First-principles data

## Hf₂In₅ intermetallic [P4/mbm, no. 127]
WC results
computed band gap: 0.0 eV

## zirconium niobium aluminum carbide (ZrNb₃Al₂C₂) [P3m1, no. 156], B substituting for C (next to 3 Nb and 3 Zr), 1 in every 8 substituted
r²SCAN results
a-axis length: 3.159 Å
unit cell dimension c: 14.14 Å
mean dopant–neighbour distance over the 6 closest atoms: 2.261 Å
atomic volume change ΔΩ/Ω_0: 0.739 %